Simulation summary

| Compound | Symmetry | Case | Functional | Remark | Result |
|---|---|---|---|---|---|
| Ba3MgRh2O9 | P63/mmc | at 600 K | r²SCAN | - | median mean free path of heat carriers 14 nm; v_median of heat-carrying phonons 2.6 km/s; median lifetime of heat-carrying phonons 4.9 ps |
| PrY3S6 (praseodymium yttrium sulfide) | P2_1/m | - | HSE | - | electronic part of the relative permittivity (εel) 5.95; refractive index n 2.44; optical birefringence 0.041; sub-gap reflectivity R 0.175; electronic polarizability 35.6 Å³ per formula unit |
| Sr-In compound Sr3In5 | Cmcm | - | r2SCAN + spin-orbit coupling | The undoped crystal's own electrons and holes change the coefficient by 10 μV/K or more up to 10²¹ per cm³ at 300 K, up to 10²¹ at 600 K and up to 10²¹ at 900 K, and the second set's often at heavier doping and lower temperature too. Those values hang on the overlap, and on giving electrons and holes the same relaxation time. r2SCAN can close a real gap. HSE06 gives these bands no gap | undoped electrical conductivity over relaxation time along the c axis at 300 K 85 ×10¹⁸ per Ω m s; undoped electrical conductivity over relaxation time along the c axis at 600 K 83 ×10¹⁸ per Ω m s; undoped electrical conductivity over relaxation time along the c axis at 900 K 82 ×10¹⁸ per Ω m s |
| MgP6N12H4 | Cmce | - | r²SCAN | - | wavenumber ν̃ of the most intense IR line 1061 1/cm; integrated intensity of the strongest infrared absorption band 3398 km/mol; total infrared absorption intensity 27163 km/mol; highest polar longitudinal optical phonon frequency 3394 1/cm |